DFT results

AlZn₂AuLa [Imm2] / r2SCAN / interband ε2 (3 eV): 11 / interband ε2 (5 eV): 7.4
yttrium tetraboride [P4/mbm] / r2SCAN / interband ε2 (3 eV): 7.9 / interband ε2 (5 eV): 8.8